DFT results

Within HSE06, trigonal ordered MoPtSe3.5Te0.5 (P3m1, No. 156) is found to have a theoretical E_gap of 0.00 eV. monoclinic Rb2BaCd2Se4 (C2/m, No. 12) was studied in PBEsol, where its polycrystalline shear modulus in the Voigt-Reuss-Hill approximation equals 10.25 GPa, its E_VRH equals 26.03 GPa, its Poisson's ratio (Voigt–Reuss–Hill average) equals 0.269, its aggregate compressional wave velocity VP equals 2.604 km s⁻¹ and its S-wave velocity of the polycrystalline material equals 1.463 km s⁻¹. tetragonal Cs2US4 (I4/mmm, No. 139) was studied in r²SCAN, where its CBM effective mass equals 0.99 m₀. tetragonal ZrMg2Ga (I4/mmm, No. 139) (keeping the ZrIn2Ga lattice) was studied in OFR2, where its theoretical E_gap equals 0.00 eV. Pt3AuSi6 (R-3m) was studied in PBEsol, where its density of states N(E) averaged over approximately EF ± 0.2 eV equals 0.183 states/eV per atom. CsGeBiI6 (P-31m) was studied in r²SCAN, where its directionally averaged hole effective mass (harmonic mean) equals 1.445 m₀ and its configurational energy (P312 ordering taken as zero) equals 54.04 meV/atom. Within WC, monoclinic CrRh2Te4 (C2/m, No. 12) (remark: doubtful: it includes the strain energy of another functional's geometry) is found to have a ΔEf of -0.31 eV atom⁻¹. trigonal MgGeZnSe3 (P3m1, No. 156) (1 GPa) was studied in HSE06, where its lattice parameter along the a axis equals 3.865 angstrom, its c equals 9.421 angstrom, its density equals 5.439 g/cm3, its mean NN distance equals 2.709 angstrom, its minimum first-shell distance around Mg equals 2.725 angstrom and its d_max from Mg to its first coordination shell equals 2.728 angstrom. LaInCu2Te4 (P2/m) (on the lattice of YInCu2Te4) was studied in HSE06, where its theoretical Eg (direct) equals 0.515 eV and its median energy of optical excitations equals 3.568 eV. orthorhombic MnRu8Pt2Pd (Amm2, No. 38) was studied in PBEsol (remark: not the ground state), where its magnetic moment equals 0.17 μB/atom. cubic NbCu7 (Fm-3m, No. 225) (+0.8% isotropic strain within the (001) plane) was studied in r²SCAN (remark: doubtful), where its density of states N(E) averaged over approximately EF ± 0.2 eV equals 0.444 states/eV per atom and its maximum atom-resolved spin moment equals 1.038 μB. Within vdW-DF-C09, Ta2Pt (I4/mmm) is found to have a ΔEf of -0.44 eV atom⁻¹. monoclinic Ti10B5CSi4 (Pm, No. 6) (under uniaxial strain of -0.5% in the [100] direction) was studied in HSE06, where its density of states N(E) averaged over approximately EF ± 0.4 eV equals 0.335 states/eV per atom. trigonal TaSn3SSe7 (P3m1, No. 156) was studied in r2SCAN+D3(BJ), where its ΔEf equals -0.54 eV atom⁻¹. LiBiO3 (R3c) was studied in r2SCAN-L, where its average volume per atom equals 11.6 A^3/atom. trigonal NbWMoSe6 (P3m1, No. 156) (keeping the NbWMoS6 lattice) was studied in vdW-DF3-opt1, where its density of states N(E) averaged over approximately EF ± 0.2 eV equals 0.318 states/eV per atom.